Computed values

| Compound | Space group | Case | Method | Remark | Result |
|---|---|---|---|---|---|
| MnC10O2N8H8 | P-1 | - | r²SCAN+rVV10 | - | phonon free energy at 50 K 178 meV/atom; phonon free energy at 100 K 176 meV/atom; phonon free energy at 200 K 169 meV/atom; phonon free energy at 298 K 158 meV/atom; phonon free energy at 600 K 99 meV/atom; phonon free energy at 1000 K -18 meV/atom |
| SrLaFeSnO6 | Pc | - | r²SCAN+U and HSE06 | signs depend on the cell's orientation | piezoelectric coefficient e11 -0.36 C m⁻²; piezoelectric coefficient e12 -0.14 C m⁻²; piezoelectric coefficient e13 0.10 C m⁻²; piezoelectric coefficient e15 -0.11 C m⁻²; piezoelectric coefficient e24 0.11 C m⁻²; piezoelectric coefficient e26 -0.07 C m⁻² |
| kyanite (Al2SiO5) | P-1 | at 600 K | r2SCAN meta-GGA | - | cutoff frequency for 50% of the phonon heat transport in 100 nm grains 143 1/cm; cutoff frequency for 90% of the phonon heat transport in 100 nm grains 340 1/cm |
| MoMg3N4 | Pmn21 | - | r2SCAN meta-GGA | - | average ħω_LO 85 meV |
| Bi2AcLi2Na | P-3m1 | T = 600 K | r²SCAN+rVV10 | - | cutoff frequency for 50% of the phonon heat transport in 100 nm grains 39 1/cm; cutoff frequency for 90% of the phonon heat transport in 100 nm grains 69 1/cm |
| SbO5As | P212121 | holes | HSE06+SOC | The holes are so heavy that they may hop rather than move in bands, which the calculation assumes | peak relaxation-time-normalized power factor at 300 K 10 ×10¹⁰ W/(m K² s); peak relaxation-time-normalized power factor at 600 K 12 ×10¹⁰ W/(m K² s); peak relaxation-time-normalized power factor at 900 K 12 ×10¹⁰ W/(m K² s) |
| ZnNiGeO4 | P4122 | at 600 K | r²SCAN+U | - | cutoff frequency for 50% of the phonon heat transport in 100 nm grains 84 1/cm; cutoff frequency for 90% of the phonon heat transport in 100 nm grains 203 1/cm |
| lead palladium oxide | Imma | - | r2SCAN meta-GGA | - | phonon free energy at 50 K 52 meV/atom; phonon free energy at 100 K 49 meV/atom; phonon free energy at 200 K 34 meV/atom; phonon free energy at 298 K 11 meV/atom; phonon free energy at 600 K -99 meV/atom; phonon free energy at 1000 K -301 meV/atom |
| MgNi2O4 | I41/a | - | r²SCAN+U | - | net magnetization 0.29 μ_B/atom |
| Co3MnO8 | R-3m | at 600 K | r²SCAN+U+rVV10 | - | median phonon group velocity (heat-carrying modes, κ_max direction) 4.4 km s⁻¹; median lifetime of the phonons responsible for heat conduction along the easiest heat-flow direction 7.5 ps |
| AgScCr2O8·2H2O | P-1 | electrons | r²SCAN+SOC | - | Seebeck coefficient S at T = 900 K and doping concentration 1e+18 cm⁻³ -829 μV K⁻¹; Seebeck coefficient S at T = 900 K and doping concentration 1e+19 cm⁻³ -633 μV K⁻¹; Seebeck coefficient S at T = 900 K and doping concentration 1e+20 cm⁻³ -434 μV K⁻¹; Seebeck coefficient S at T = 900 K and doping concentration 1e+21 cm⁻³ -236 μV K⁻¹ |
| Cs2PdI2Br4 | I4/mmm | - | r²SCAN+SOC | The undoped crystal's own electrons and holes change the coefficient by 10 μV/K or more up to 10¹⁹ per cm³ at 600 K and up to 10²⁰ at 900 K, and the second set's often at heavier doping and lower temperature too. Those values, of which some even have their sign reversed, hang on the gap, and on giving electrons and holes the same relaxation time. r2SCAN usually makes a gap too narrow. HSE06 gives these bands a gap of 1.02 eV | ratio of a-axis electrical conductivity to relaxation time at 300 K without doping 0.00013 ×10¹⁸ per Ω m s; ratio of a-axis electrical conductivity to relaxation time at 600 K without doping 0.024 ×10¹⁸ per Ω m s; ratio of a-axis electrical conductivity to relaxation time at 900 K without doping 0.17 ×10¹⁸ per Ω m s; conductivity-to-relaxation-time ratio (undoped, c direction, 300 K) 0.0015 ×10¹⁸ per Ω m s; conductivity-to-relaxation-time ratio (undoped, c direction, 600 K) 0.35 ×10¹⁸ per Ω m s; conductivity-to-relaxation-time ratio (undoped, c direction, 900 K) 3.0 ×10¹⁸ per Ω m s |
| B2 TiRu | Pm-3m | at 300 K | r2SCAN meta-GGA | - | percentage ratio of third-order to harmonic forces under classical thermal sampling 9; percentage share of four-phonon interactions in the scattering of heat-conducting phonons 6; percentage contribution of tunneling to thermal conductivity 0.00 |
| CdCuDy | P-62m | - | r2SCAN meta-GGA | - | phonon free energy at 50 K 19 meV/atom; phonon free energy at 100 K 12 meV/atom; phonon free energy at 200 K -16 meV/atom; phonon free energy at 298 K -55 meV/atom; phonon free energy at 600 K -221 meV/atom; phonon free energy at 1000 K -501 meV/atom |
| LiN3 | C2/m | holes | r²SCAN+SOC | - | Seebeck coefficient S at T = 600 K and doping concentration 1e+18 cm⁻³ 748 μV K⁻¹; Seebeck coefficient S at T = 600 K and doping concentration 1e+19 cm⁻³ 550 μV K⁻¹; Seebeck coefficient S at T = 600 K and doping concentration 1e+20 cm⁻³ 354 μV K⁻¹; Seebeck coefficient S at T = 600 K and doping concentration 1e+21 cm⁻³ 181 μV K⁻¹ |
| NaCuO2 | C2/m | electrons | HSE06+SOC | - | Seebeck coefficient S at T = 300 K and doping concentration 1e+18 cm⁻³ -582 μV K⁻¹; Seebeck coefficient S at T = 300 K and doping concentration 1e+19 cm⁻³ -385 μV K⁻¹; Seebeck coefficient S at T = 300 K and doping concentration 1e+20 cm⁻³ -197 μV K⁻¹; Seebeck coefficient S at T = 300 K and doping concentration 1e+21 cm⁻³ -69 μV K⁻¹ |
| In3ScS6 | R3 | - | r2SCAN meta-GGA | - | largest ω_LO among the polar modes 360 1/cm |
| AlLa3O6 | Cmc21 | - | r2SCAN meta-GGA | - | phonon free energy at 50 K 59 meV/atom; phonon free energy at 100 K 57 meV/atom; phonon free energy at 200 K 46 meV/atom; phonon free energy at 298 K 27 meV/atom; phonon free energy at 600 K -69 meV/atom; phonon free energy at 1000 K -253 meV/atom |
| ordered Hf0.875Ti0.125O2 | P1 | - | r2SCAN meta-GGA | signs depend on the cell's orientation | linear EO (Pockels) coefficient r32 8.83 pm/V; linear EO (Pockels) coefficient r31 -5.72 pm/V; linear EO (Pockels) coefficient r62 5.01 pm/V; linear EO (Pockels) coefficient r21 3.81 pm/V; linear EO (Pockels) coefficient r11 3.21 pm/V; linear EO (Pockels) coefficient r61 -2.57 pm/V |
| Mg3Ba2H10 | C2/m | T = 600 K | r2SCAN meta-GGA | - | phononic part of the thermal conductivity for heat flow along the crystallographic a axis 2.1 W/mK; b-axis lattice thermal conductivity 2.8 W/mK; κ_lat (c axis) 1.8 W/mK |
| zinc oxide | F-43m | holes | r²SCAN+SOC | The undoped crystal's own electrons and holes change the coefficient by 10 μV/K or more up to 10¹⁸ per cm³ at 900 K, and the second set's often at heavier doping and lower temperature too. Those values hang on the gap, and on giving electrons and holes the same relaxation time. r2SCAN usually makes a gap too narrow. HSE06 gives these bands a gap of 2.39 eV | Seebeck coefficient S at T = 300 K and doping concentration 1e+18 cm⁻³ 662 μV K⁻¹; Seebeck coefficient S at T = 300 K and doping concentration 1e+19 cm⁻³ 465 μV K⁻¹; Seebeck coefficient S at T = 300 K and doping concentration 1e+20 cm⁻³ 275 μV K⁻¹; Seebeck coefficient S at T = 300 K and doping concentration 1e+21 cm⁻³ 111 μV K⁻¹ |
| theta-Al2O3 | C2/m | electrons | r²SCAN+SOC | - | Seebeck coefficient S at T = 600 K and doping concentration 1e+18 cm⁻³ -464 μV K⁻¹; Seebeck coefficient S at T = 600 K and doping concentration 1e+19 cm⁻³ -270 μV K⁻¹; Seebeck coefficient S at T = 600 K and doping concentration 1e+20 cm⁻³ -104 μV K⁻¹ |
| GaAlSbAs | R3m | - | r²SCAN+SOC | The undoped crystal's own electrons and holes change the coefficient by 10 μV/K or more up to 10¹⁹ per cm³ at 300 K, up to 10¹⁹ at 600 K and up to 10²⁰ at 900 K, and the second set's often at heavier doping and lower temperature too. Those values, of which some even have their sign reversed, hang on the gap, and on giving electrons and holes the same relaxation time. r2SCAN usually makes a gap too narrow. HSE06 gives these bands a gap of 0.04 eV | ratio of a-axis electrical conductivity to relaxation time at 300 K without doping 0.90 ×10¹⁸ per Ω m s; ratio of a-axis electrical conductivity to relaxation time at 600 K without doping 2.7 ×10¹⁸ per Ω m s; ratio of a-axis electrical conductivity to relaxation time at 900 K without doping 5.0 ×10¹⁸ per Ω m s; conductivity-to-relaxation-time ratio (undoped, c direction, 300 K) 0.65 ×10¹⁸ per Ω m s; conductivity-to-relaxation-time ratio (undoped, c direction, 600 K) 1.5 ×10¹⁸ per Ω m s; conductivity-to-relaxation-time ratio (undoped, c direction, 900 K) 2.3 ×10¹⁸ per Ω m s |
| AuCu3S2 | P1 | electrons | HSE06+SOC | - | Seebeck coefficient S at T = 600 K and doping concentration 1e+18 cm⁻³ -540 μV K⁻¹; Seebeck coefficient S at T = 600 K and doping concentration 1e+19 cm⁻³ -345 μV K⁻¹; Seebeck coefficient S at T = 600 K and doping concentration 1e+20 cm⁻³ -169 μV K⁻¹; Seebeck coefficient S at T = 600 K and doping concentration 1e+21 cm⁻³ -49 μV K⁻¹ |